Calculated properties

Task: estimate the harmonic transition-state theory on optB88-vdW//rev-vdW-DF2 result for the surface reaction H2O* → OH* + H* over PtSi(011), Si-terminated, axes b < a < c, with a preadsorbed O density of 7.6 per nm² (1.58 nm² cell) (remark: the same calculation in rev-vdW-DF2 missed its lab check on clean surfaces' barriers; the layer has a lower arrangement that the search missed; the surface itself rearranges; counts from the reactant's rearranged layer; may include a further rebuilding of the surface; any barrier to entering the layer is left out; may be too fast, as any rise to the separated fragments isn't counted).
Answer: log10 of the probability of reaction per impinging gas molecule at 300 °C, provided the layer does not block it -0.2

Q: What does RPBE give for the V_Mo–N_i center in Al8Mo3 (C2/m, monoclinic) (vacancy on the 4i Mo site, cell with β = 101°) (remark: not checked against measurements)?
A: The formation energy relative to the most stable N site in the extreme Al-rich limit, where a native defect has zero formation energy is 0.00 eV, the formation energy relative to the most stable N site in the extreme Mo-rich limit, where a native defect has zero formation energy is 2.14 eV and the defect formation energy relative to the lowest-energy N site, with chemical potentials halfway between their extremes is 0.95 eV.

Task: estimate the RPBE result for Mg migration along the Σ9 (221)[1-10] symmetrical tilt grain boundary in fcc Cu (remark: the same calculation in r2SCAN missed its lab check).
Answer: E_seg relative to the most stable bulk Cu site (negative = bound) -0.27 eV

Q: What does ωB97M-V/SMD//B3LYP-D4 give for the intermediate in aqueous H3PO4 etching of the Si-N bond of Si(OH)3-NH2, a silicon nitride cluster model (no further explicit waters, etchant at 1 mol/L, associative path; at this point: adduct)?
A: The Wiberg index of the scissile Si–N bond to the leaving group is 0.44, the IAO atomic charge at the Si centre is 1.87 e and the IAO-derived partial atomic charge on the N being displaced is -0.77 e.

Q: What does DFT (PBEsol) give for Ar at the Σ17 (530)[001] symmetric tilt grain boundary in bcc Mo (one solute atom per 0.87 nm²) (remark: the same calculation in r2SCAN missed its lab check)?
A: The lowest segregation energy, referenced to a substitutional site in bulk Mo (negative values favour segregation) is -1.64 eV.

Q: What does RPBE on rescaled r2SCAN geometries give for a free-standing 0.72 nm thick (100) film of Ta2Si (I4/mcm, tetragonal) (7 atomic layers, both faces Si-terminated, 300 K, current along [010]) (remark: not checked against measurements)?
A: The width-normalized ballistic conductance at ΔE_F = -0.2 eV is 3.48 G₀/nm, the width-normalized ballistic conductance at ΔE_F = -0.1 eV is 4.17 G₀/nm, the width-normalized ballistic conductance at ΔE_F = +0.1 eV is 3.93 G₀/nm and the width-normalized ballistic conductance at ΔE_F = +0.2 eV is 3.51 G₀/nm.

Task: estimate the DD-PBE0 on HSE06 geometries result for the V_P–Cd_Ga center in zinc blende GaP (F-43m, cubic) (charge +1, spin 1/2, about Cs symmetry, nucleus: P with 4 Ga at 2.36 Å, 5.79 Å from the atom with the most spin, mean of 2 alike) (remark: this charge is never the stable one).
Answer: Voronoi atomic spin population ρ 0.004 electrons

Q: What does RPBE give for a cluster of 4 W atoms on the bare NiAl(110) surface (unreacted with the surface) (remark: the same calculation in r2SCAN+rVV10 missed its lab check)?
A: The heaped or upright form energy, taken relative to the flat-lying form is 1.23 eV.

Task: estimate the r2SCAN+rVV10 result for the band of the antisymmetric Hf-O stretch of O bonded to three Hf and Mo (mixed with the Mo-O stretch of O bonded to three Hf and Mo; the highest in wavenumber of 3 such; one mode per cell) at the reacting site after the step O-MoF5* + H2O → O-MoF4(OH)* + HF (earlier: MoF6 binds at O-H and loses F as HF) on hydroxylated m-HfO2(-111) with 2.3 terminal and 2.3 bridging OH groups per nm² (1.3 nm² cell) (remark: other bonds also changed, which the equation doesn't show; the product may have lower forms; less sure, as it couples to atoms that were held).
Answer: contribution of the assigned motion to the band 56 %

Q: What does r2SCAN meta-GGA give for the C-doped Σ5 (001) twist grain boundary of bcc W (interstitial, 1.99 solute atoms per nm²)?
A: The minimum C-W internuclear distance is 2.13 Å, the QTAIM (Bader) atomic charge of the C solute is -1.64 e and the segregation-induced normal expansion of the grain boundary, relative to the undecorated boundary is 0.04 Å.

Task: estimate the TASK result for a Ge monovacancy in the vicinity of the Si0.75Ge0.25(110)/SiO2 interface with Si0.75Ge0.25 epitaxially strained to Si (4.8 Å into the Si0.75Ge0.25 from interface 1, at a site bonded to 1 Ge + 3 Si) (remark: one site in one model; one charge is only metastable; a nearby site is lower; a lower state of another sort isn't counted; the same calculation in HSE06 missed its lab check).
Answer: +1/0 trap level above the Si0.75Ge0.25 valence band edge -0.44 eV

Q: What does HSE06 on r2SCAN geometries give for an O atom (neighbours Ga at 1.87 Å (which has 4 O), Ga at 1.90 Å (5 O), Ga at 1.92 Å (4 O); 2.57 Å from the defect) at interstitial H (charge -1; as H on metal; nearest metals Ga at 1.7 Å, Zn at 1.7 Å, Ga at 3.0 Å, Ga at 3.1 Å and Ga at 3.2 Å) in amorphous oxide of Ga and Zn in the atomic ratio 5:1 (remark: such values missed their lab check; a learned potential made the glass; usually not the lowest form at this charge; includes a lasting rearrangement of the glass)?
A: The ¹⁷O QCC (C_Q) is 4.16 MHz and the EFG asymmetry parameter η is 0.55.

Q: What does r2SCAN meta-GGA give for the Re_W–N_Se center in 2H-WSe2 (2H polytype, at the measured lattice, charge 0, Cs symmetry)?
A: The average N–W bond length over 2 bonds to the defect N is 2.012 Å and the net integrated spin magnetization is 0 Bohr magnetons.

Task: estimate the PBEsol on HSE06 geometries result for interstitial H (charge -1; 0.6 Å into the amorphous SiO2 from the SiO2/HfO2 interface nearest the channel's lower face; nearest its centre are H at 0.0 Å, Hf at 2.0 Å and O at 2.2 Å) in a stack of (110) silicon with HfO2 over an interlayer of SiO2 (remark: atoms' shifts narrowly missed their lab check; one small model of the interface).
Answer: Hf 4f ΔBE due to the defect (initial state, single atom, r = 3.6 Å from the defect centre) -0.09 eV, Si 2p ΔBE due to the defect (initial state, single atom, r = 3.6 Å from the defect centre) -0.42 eV and O 1s ΔBE due to the defect (initial state, single atom, r = 3.7 Å from the defect centre) -0.34 eV

Task: estimate the RPBE+D4 result for Ru substituting for Cu at the coincidence interface of Al-terminated θ-CuAl2(001) with two sheets of graphene (one solute atom per 1.08 nm², matched at 3:20 surface cells, rotated by 15°, graphene strained by 3.5% and -0.4%) (remark: not checked against measurements; an idealized interface, with no sites tried inside the graphene; its dispersion energy is unsure; its electronic state is unsure).
Answer: segregation energy at the most stable site, relative to a substitutional site in bulk CuAl2 (negative = favorable segregation) -0.33 eV

Task: estimate the rev-vdW-DF2 result for IrH(PF3)4 adsorbed on Ir(111) precovered with 1.9 PF3 per nm² (1.61 nm² cell) (remark: an adsorbed state may be short-lived; only a state on top of the layer, and a chemisorbed one may have been missed).
Answer: net QTAIM charge on the adsorbate -0.10 e, change in work function due to adsorption -0.15 eV and highest-frequency harmonic mode of the adsorbate 1973 cm⁻¹

Task: estimate the r2SCAN meta-GGA result for wurtzite ZnO with 16.7% Na and 16.7% Y on the cation sublattice (stress-free, one quasi-random Zn32Na8Y8O48 cell, lowest unconstrained path found for polarization reversal in 48 formula units) (remark: not checked against measurements).
Answer: polarisation switching barrier 21.1 meV per formula unit

Task: estimate the r2SCAN+rVV10 result for P (Cmce, orthorhombic) (black-phosphorus-type structure, axes a < c < b, in tension along [010], other stresses relaxed) (remark: past the first instability in r2SCAN+rVV10).
Answer: strain perpendicular to both the pulling direction and [100] at 7.5% axial extension 0.7 %, strain perpendicular to both the pulling direction and [100] at 10% axial extension 1.0 %, strain perpendicular to both the pulling direction and [100] at 12.5% axial extension 1.2 % and strain perpendicular to both the pulling direction and [100] at 15% axial extension 1.4 %

Q: What does r2SCAN meta-GGA give for P on Ni's site in amorphous Ni60Nb40 (mean over sites) (remark: not checked against measurements; a learned potential made the glass; some hops differ from the host atom's; only 2 sites gave a value; sites were chosen for an easy hop of the host's atom)?
A: The binding energy of the solute–V_Ni pair at neighbouring sites (positive = bound) is 0.21 eV.

Task: estimate the binary-encounter-Bethe (BEB) theory on Hartree-Fock orbitals with an ωB97M-V threshold result for gaseous FeH (name: iron monohydride) (remark: not checked against measurements; Hartree-Fock's electronic state differs from DFT's, so it's rougher).
Answer: maximum of the total ionization cross section σ_ion(E) for electron collisions 4.82 Å²

Q: What does transition-state theory with Eckart tunneling on CCSD(T)//ωB97X-D3(BJ) give for the reaction of RuF5 with HI to form RuF4I and HF in the gas phase (remark: the same calculation in ωB97M-V missed its lab check on rates; in ωB97M-V at 300 °C it's limited by collisions, so only an upper bound; overstated, as the saddle lies below the reactants; its basis overbinds saddles with such heavy atoms, so the barrier is probably too low)?
A: The log10 of the high-pressure-limit rate constant (cm³ molecule⁻¹ s⁻¹) at 100 °C is -9.6, the log10 of the high-pressure-limit rate constant (cm³ molecule⁻¹ s⁻¹) at 200 °C is -9.6, the log10 of the high-pressure-limit rate constant (cm³ molecule⁻¹ s⁻¹) at 300 °C is -9.5 and the log10 of the high-pressure-limit rate constant (cm³ molecule⁻¹ s⁻¹) at 400 °C is -9.6.

Q: What does PBE0-D3(BJ)/SMD//B3LYP-D4 give for the aqueous cleavage of the Si-N bond of SiCl(OH)2-NHSiH3 (a cluster model of nitride with leftover Cl) by two HF (3 further explicit waters, etchant at 1 mol/L, its parts already together, associative path) (remark: this method missed its lab check)?
A: The G(product complex) − G(separated reactants) at 25 °C is -62.5 kJ/mol.

Task: estimate the ωB97X-D3(BJ) result for the reaction of SiHCl2OH with H2O to form SiCl2(OH)2 and H2 in the gas phase.
Answer: length of the reacting Si–H bond in the first reactant 1.47 Å, MBO of the reacting Si–H bond in reactant 1 0.95, net charge on the Si atom in reactant 1 by Hirshfeld partitioning 0.41 e, H–O bond length (reacting bond, second reactant) 0.96 Å and MBO(H–O) for the reacting bond in the second reactant 1.00

Q: What does HSE06 at r2SCAN's lattice give for the N_Ga defect in wurtzite GaN (P63mc, hexagonal) (charge +3, Cs symmetry)?
A: The shortest N–N bond length at the defect is 1.293 Å.

Task: estimate the DD-PBE0 on HSE06 geometries result for the Li_Zn–Hf_In center in InGaZnO4 (P2/m, monoclinic) (Ga and Zn ordered in rows, charge +1, spin 1/2, on the In site with 6 O at a mean 2.19 Å, about C1 symmetry, nucleus: Ga with 5 O at 1.86 to 2.11 Å, 1.97 Å from the atom with the most spin, the higher in isotropic coupling's size of 2 such) (remark: the isotropic part lacks core polarization).
Answer: ⁶⁹Ga isotropic hyperfine coupling -65.5 MHz and b(⁶⁹Ga) (axial hf term, A∥ = a + 2b) -1.03 MHz

Q: What does rev-vdW-DF2 give for the elementary step CH3CH2CH2CH3* → CH3CH2CH2CH2* + H* at the Al/Ru-terminated (110) surface of RuAl?
A: The length of the breaking C-H bond in the transition state is 1.57 Å, the magnitude of the TS imaginary frequency with the slab atoms held fixed is 917 cm⁻¹, the total net Bader charge of the adsorbed species in the TS geometry is -0.20 e and the change in forward activation energy on including zero-point energy is -0.13 eV.

Task: estimate the r2SCAN+rVV10 result for a 3-layer stack of α-In2Se3 (fourfold side down) in AbBcA CaAbC BcCaB stacking (sites lettered from the bottom, anions in capitals) (remark: not checked against measurements; rough, as the gap is nearly or fully closed).
Answer: wavefunction weight on layer 2 from the bottom at the conduction band edge E_c 0.00 % and wavefunction weight on layer 3 from the bottom at the conduction band edge E_c 100 %

Q: What does rev-vdW-DF2 give for the reaction H2* → 2 H* on Al/Ir-terminated IrAl(110) precovered with 3.9 Al per nm² (1.02 nm² cell) (remark: this method missed its lab check on clean surfaces' barriers)?
A: The energy barrier for the surface reaction from the adsorbed initial state is 1.16 eV, the activation barrier for the back reaction starting from separately adsorbed products is 2.33 eV and the transition-state energy referenced to the vapor-phase reactant is 1.09 eV.

Task: estimate the r2SCAN+rVV10 result for an unsupported 6-cation-layer (111) slab cleaved from ferroelectric o-ZrO2 (Pca21) (polar axis c, with 1 × (OH⁻ added on the positive face and H⁺ added on the negative face), doped with 1 Ti for Zr per 46 Å² cell, dopants in the middle layers) (remark: not checked against measurements; sensitive to the arrangement of H; its sign can depend on which middle layer the dopants took).
Answer: doping-induced change in the vacuum level difference (positive polar surface minus negative polar surface) 0.01 eV

Task: estimate the r2SCAN+rVV10 result for ZrSSe (S-Zr-Se from the top) on ZrSe2 in the AbC AbC stacking (sites lettered from the bottom, anions in capitals, strained to a common lattice) (remark: not checked against measurements).
Answer: distance from the top atomic plane of the lower layer to the bottom atomic plane of the upper layer 3.078 Å, potential step ΔV (upper minus lower vacuum) 82.2 mV, ω_shear (rigid layers) 18.1 cm⁻¹, layer-breathing mode (LBM) frequency for rigid layers 33.6 cm⁻¹ and transferred electron density Δn (bottom layer → top layer) 0.19 ×10¹² cm⁻²

Task: estimate the r2SCAN meta-GGA result for an O atom (bonded to 2 In, 1 Ga and 1 Zn; 3.11 Å from the defect) at an O vacancy (charge 0; the missing O was bonded to 2 In and 2 Zn; nearest metals Zn at 1.4 Å, Zn at 1.5 Å, In at 2.4 Å, In at 2.6 Å and Zn at 3.6 Å) in amorphous 3:1:1 indium-gallium-zinc oxide (remark: not checked against measurements; a learned potential made the glass; with the core hole its sign may differ).
Answer: O 1s binding energy shift in the initial-state approximation, relative to the O mean in the pristine film 0.21 eV and O 1s BE shift (initial state only, same atom, defective minus pristine) -0.03 eV

Task: estimate the binary-encounter-Bethe (BEB) theory on Hartree-Fock orbitals with an ωB97M-V threshold result for gaseous CH2ClBr (name: bromochloromethane) (remark: this method missed its lab check).
Answer: maximum of the total ionization cross section σ_ion(E) for electron collisions 9.74 Å²